Computed values

TiTaNbAl5 (P4/mmm)
functional: r2SCAN
D(E) averaged from about 0.2 eV below to about 0.2 eV above E<sub>F</sub>: 0.312 states/eV per atom

Rb2AgNbO4 (I-4)
functional: r2SCAN
E<sub>f</sub>: -2.0 eV atom⁻¹

InGa2Al2As5 (Imm2)
functional: LDA
hole eff. mass (directional harmonic avg.): 0.136 m0

In2Al5As5P2 (R3m)
functional: r2SCAN
lowest zone-center optical phonon frequency (negative if imaginary): 32.96 1/cm
lattice thermal conductivity at room temperature, averaged over x, y and z: 25.10 W m⁻¹ K⁻¹
lattice thermal conductivity κ<sub>⊥</sub> (normal to c) at room temperature: 31.02 W m⁻¹ K⁻¹
lattice thermal conductivity in the c direction at room temperature: 13.26 W m⁻¹ K⁻¹
mean κ<sub>lat</sub> of the monoisotopic crystal at room temperature: 25.13 W m⁻¹ K⁻¹

In2Al2NP3 (Pmm2)
functional: PBEsol
computed bandgap energy: 0.2 eV

Ca<sub>2</sub>Sn<sub>3</sub>O<sub>8</sub> (No. 12), at 15 GPa
functional: r2SCAN
low-frequency dielectric constant: 8

Rb<sub>3</sub>TaSe<sub>2</sub>Po<sub>2</sub> (No. 42)
functional: rev-vdW-DF2
average electron effective mass: 0.91 m0

PtIrNi<sub>2</sub>Si<sub>2</sub> (No. 156)
functional: N12
remark: doubtful: it relaxed to a cell whose proportions differ from the given one's by over 8%
D(E) averaged from about 0.2 eV below to about 0.2 eV above E<sub>F</sub>: 0.465 states/eV per atom

Mg<sub>2</sub>Hg<sub>2</sub>Se<sub>3</sub>Te (No. 160), -2% equibiaxial strain in (11-20)
functional: HSE06
computed lowest direct bandgap: 0.766 eV
elastic strain energy: 5.455 meV atom⁻¹
average in-plane stress (σ<sub>xx</sub> + σ<sub>yy</sub>)/2 (tensile > 0): -1.474 GPa

Sr<sub>3</sub>SSe<sub>2</sub> (No. 164)
functional: PET-OMAD-S (machine-learned potential)
average volume per atom: 29 Å^3/atom

CuZnAs (No. 186), +0.8% equibiaxial strain in (11-20)
functional: r2SCAN
lowest zone-center optical phonon frequency (negative if imaginary): 37.36 1/cm

Cd<sub>2</sub>SiGePSbAs<sub>2</sub> (No. 1)
functional: PBEsol
average volume per atom: 25 Å^3/atom

TiSnS<sub>4</sub> (No. 156), -1% equibiaxial strain in (0001)
functional: PET-OMat-S+D3(BJ) (machine-learned potential)
elastic strain energy: 2.115 meV atom⁻¹
average in-plane stress (σ<sub>xx</sub> + σ<sub>yy</sub>)/2 (tensile > 0): -1.661 GPa

Zr<sub>3</sub>C (No. 167)
functional: LDA
remark: doubtful: it includes the strain energy of another functional's geometry
E<sub>f</sub>: -0.4 eV atom⁻¹

VBiTe (Pmn21)
functional: PBEsol
remark: not the ground state
E<sub>f</sub>: 0.0 eV atom⁻¹

HfAsP (No. 129)
functional: r2SCAN
lowest zone-center optical phonon frequency (negative if imaginary): 59.32 1/cm